[LAK] AlPb2VO6 (Amm2) (remark: doubtful: it includes the strain energy of another functional's geometry): ΔE_f = -2.3 eV/atom
[PBEsol] Pd2AgBi (Fm-3m, #225): ΔE_f = -0.2 eV/atom
[PBE] Bi2RuFeO6 (R3, #146): magnetization M = 0.5 μ_B/atom
[PET-OMat-S (machine-learned potential)] InGa3O6 (Cm, #8), ε_biax = +0.5% in the (010) plane: average volume per atom = 12 Å3/atom
[PBEsol] InGaAlP3 (P3m1, #156), +2% biaxial strain parallel to (0001), zero out-of-plane strain: average distance from each atom to its closest neighbor = 2.409 Å, minimum distance from Ga to its nearest neighbors = 2.382 Å, largest Ga–ligand distance in the first coordination shell = 2.442 Å
[SevenNet-l3i5 (machine-learned potential)] InAlO3 (Cm): ΔE_f = -2.1 eV/atom
[LDA] CuAl (P-6m2), -0.75% uniaxial strain along [0001] (remark: without LO-TO splitting): maximum zone-center phonon frequency (no LO-TO splitting) = 327 cm^-1
[PBEsol] WSSe, 2D sheet, +1% in-plane uniaxial strain perpendicular to the shortest lattice vector: ionization potential (IP) = 5.4 eV